Simulation summary

compound; symmetry; system; functional; remark; result; lab value
Pt3SSe2Te3; P3m1; +3% strain applied along the [1-100] axis; rVV10; doubtful; DOS near EF (about ±0.2 eV) 0.357 states/eV per atom; -
Ba2Y2LiAg3; I4mm; -1.5% uniaxial strain along [001], other dimensions held; DFT (PBEsol); -; "DOS near EF (about ±0.2 eV) 0.869 states/eV per atom; E_strained − E_unstrained 1.067 meV per atom; uniaxial stress σ (positive in tension) -0.876 GPa"; -
hexagonal iron monogermanide; -; -2.4% strain applied along the [1-100] axis; rev-vdW-DF2; -; "DOS near EF (about ±0.2 eV) 0.827 states/eV per atom; degree of spin polarisation around EF -50.21 %; highest spin magnetic moment among all atomic sites 1.560 μB"; unstrained FeGe (hexagonal, P6/mmm): ordered moment 1.7 μB (for Fe, neutron diffraction)
Ta2ZrV2N5; P3m1; -; DFT (PBEsol); -; "DOS near EF (about ±0.2 eV) 0.252 states/eV per atom; arithmetic mean of the Voigt and Reuss shear moduli 218.8 GPa; isotropic Young's modulus in the Voigt–Reuss–Hill (VRH) scheme 534.9 GPa; c11 585.4 GPa; c12 188.3 GPa; c13 135.4 GPa"; -